Calculated properties

Formula & Space group & Method & Result \\
\hline
CrI$_{8}$Mg$_{3}$ & C2/m & r2SCAN+SOC & orbital moments (spins along [0.16 0 1], Cr) 0.024 μB \\
MgRh$_{2}$V & P4/mmm & r2SCAN+SOC & orbital moments (spins along c, V) 0.013 μB; orbital moments (spins along b, V) 0.000 μB \\
CrO$_{7}$RbV$_{2}$ & P2/c & r2SCAN+SOC & orbital moments (spins along c, Cr) -0.024 μB; orbital moments (spins along c, V) -0.001 μB; orbital moments (spins along [401], Cr) -0.024 μB; orbital moments (spins along [401], V) -0.002 μB \\
SrCr2P2 & I4/mmm & r2SCAN+SOC & orbital moments (spins along c, Cr) -0.012 μB; orbital moments (spins along a, Cr) -0.014 μB \\